Simulation summary

Q: What does MACE-MPA-0 (machine-learned potential) give for YBiAl₂O₆ in P3̄m1 (remark: without LO-TO splitting)?
A: The highest zone-center phonon frequency is 817 cm-1.

Task: estimate the MACE-MPA-0 (machine-learned potential) result for CrSe₂ in P6₃/mmc (remark: doubtful: it includes the strain energy of another functional's geometry).
Answer: energy relative to the octahedral (1T) structure 42.17 meV/atom